NiSi in Pnma, added P atom, having taken the site of one Si, which it pushed off / DFT-r2SCAN (remark: not checked against measurements; a lower pair with a displaced host atom isn't counted) / formation energy relative to that of P's most stable site (extreme Ni-rich limit, where a native defect costs no energy): 3.66 eV / formation energy relative to that of P's most stable site (extreme Si-rich limit, where a native defect costs no energy): 1.56 eV / formation energy relative to that of P's most stable site (chemical potentials midway between their two extremes): 2.61 eV